wurtzite-type AlN doped with hafnium on 4.17% of the cation sites and carbon on 4.17% of the anion sites, σ = 0, single SQS configuration, Al46Hf2C2N46
functional: hybrid DFT (HSE06)
remark: the same calculation in r2SCAN+rVV10 missed its lab check
k_t²: 9.9 %

HfZrO4 [Pc], Fe on Hf's site, polar orthorhombic phase, Hf and Zr in alternate (001) planes, charge 0, spin 3, about C1 symmetry, nucleus: O with 2 Zr at 2.02 to 2.15 Å and 1 Fe at 2.03 Å, 2.03 Å from the atom with the most spin
functional: DD-PBE0 on HSE06 geometries
remark: a lower, rearranged state exists
¹⁷O isotropic hyperfine coupling constant: -10.1 MHz
A_dip(¹⁷O) (A∥ = A_iso + 2A_dip): -2.64 MHz
Voronoi spin population of the atom: 0.131 electrons